DD-r2SCAN predicts that substitutional bismuth paired with a carbon interstitial in diamond cubic silicon (space group Fd$\bar{3}$m) (N↑ − N↓ equivalent to 0 μB at q = +1 and 1 μB at q = 0, higher-lying local minimum at q = 0) (remark: other motions may carry the capture; such barriers missed their lab check, and real ones can be far lower) has a Marcus capture barrier (electron capture at charge +1) of 0.39 eV.